DFT results

Within r2SCAN+U, TiFe8Mn2K2O17 (#166) is found to have a net magnetization of 0.00 μ_B/atom.
ordered K0.5Li0.5LuTe2 (#166) was studied in r2SCAN+rVV10, where its net magnetization equals 0.00 μ_B/atom.